Calculated properties

crystal  space group  case  theory  D(E) averaged from about 0.4 eV below to about 0.4 eV above E$_{F}$ [states/eV per atom]
Ba2AuSn3  Fmmm  Sb substituting for Sn (site 1 of 2), 1 in 12  WC  0.378
Ni$_{8}$YMg$_{3}$  No. 160  -  DFT-PBEsol  0.913